DFT results

formula; symmetry; system; theory; substitution energy [eV]
rhombohedral graphite (C); R-3m; N substituting for C, 1 in 32; rev-vdW-DF2; 0.78